* MnIr5Al4 (P4/mmm), (1 1 0) surface plane, outermost layer MnIr5Al4, subsurface MnIr5Al4: r2SCAN surface energy 2.26 J/m²
* La2MnIr3 (R-3m), (0001) surface plane, outermost layer half a plane of Mn, subsurface La: r2SCAN surface energy 1.51 J/m²
* SrRu2O6 (P-31m), (0001) surface, ending in half a plane of Sr over 3 O: r2SCAN surface energy 0.87 J/m²
* ordered In0.25Ga0.75Sb (P-43m), (2 1 0) surface plane, outermost layer half a plane of InGa, subsurface Sb: r²SCAN+rVV10 surface energy 0.85 J/m²
* Sc2Co3Ir (R-3m), (0001) surface plane, outermost layer half a plane of Ir, subsurface Sc: r2SCAN surface energy 2.29 J/m²
* BaY4Si5O17 (P21/m), (1 0 0) surface plane, outermost layer 2 O, subsurface Y2O7: r2SCAN surface energy 1.22 J/m²
* antifluorite disodium telluride, (1 1 0) surface plane, outermost layer half a plane of Na2Te, subsurface Na2Te: r²SCAN+rVV10 surface energy 0.36 J/m²
* SrTeO3·H2O (P21/c), (1 0 0) surface plane, outermost layer H, subsurface O: r²SCAN+rVV10 surface energy 0.23 J/m²